We ran RPBE on interstitial carbon impurity at the Σ5 (310)[001] symmetric tilt grain boundary of CsCl-type RuAl (A = 0.84 nm² per solute) (remark: not checked against measurements) and found that its E_seg,min (bulk interstitial reference in RuAl, negative = bound) is -0.80 eV.